DFT results

| compound | symmetry | theory | result |
|---|---|---|---|
| NaGaN4H8 | P21/c, monoclinic | r2SCAN+rVV10 shifted to the HSE06 gap | n (E ∥ b, λ = 589 nm) 1.59; n(589 nm) at 17° from c 1.61; 589 nm refractive index along an indicatrix axis inclined at 12° to a 1.62 |
| Mn2TiSn | Fm-3m | r2SCAN | average Mn Bader charge -0.07 e; average Ti Bader charge 0.92 e; average Sn Bader charge -0.78 e |
| Sr3Ag3Au2 | Cmcm | r2SCAN | worst-axis resistivity scaling figure of merit ρ_0 × λ 34.0 ×10⁻¹⁶ Ω m² |
| Ac2TlNaTe4 | P2/m, monoclinic | r2SCAN+rVV10 | formation energy per atom -1.5 eV per atom |